Calculated properties

[r2SCAN+rVV10] α-cristobalite SiO2(101) with a single-silanol density of 4.9 nm⁻², band of the rock of CH3 bonded to In (the higher in wavenumber of 2 such; 2 modes per cell) at the reacting site after the step Hf-O-H* + InMe3 → Hf-O-InMe2* + CH4 (earlier: HfCl4 binds at O-H and loses Cl as HCl, then H2O replaces the grafted group's Cl with OH, releasing HCl (three times)), supercell cross-section 1.6 nm² (remark: not checked against measurements; the product may have lower forms): integrated IR absorption intensity per cell, polarised along the surface normal = 32 km/mol